DFT results

Measurements on Al2Se3 (phase not stated) find a formation enthalpy of -135 kcal/mol (298 K). With HSEsol, we obtain for aluminum selenide (Al₂Se₃) [Pca2₁] a formation energy of -0.98 eV/atom.